DFT results

compound	symmetry	system	method	result
TaSiSe	P4/nmm, No. 129	-	r²SCAN+rVV10	volume 18.4 A^3/atom
Ca3Ni2Si4	C2/m	-	r2SCAN meta-GGA	modulus of rigidity 35.6 GPa; modulus of elasticity 92.2 GPa; Poisson ratio 0.29; ρ 3.41 g/cm3; bulk modulus 72.8 GPa; universal elastic anisotropy (A_U) 1.2
Mg5ZnSn4	P4/mmm, No. 123	Mössbauer signal from 119Sn nuclei	r2SCAN meta-GGA	mean isomer shift δ with respect to CaSnO3 or SnO2 2.56 mm/s
PtCu3Au	C2/c, No. 15	-	r2SCAN meta-GGA	absorptive part ε_2 of the interband dielectric function averaged from 800 to 2500 nm 24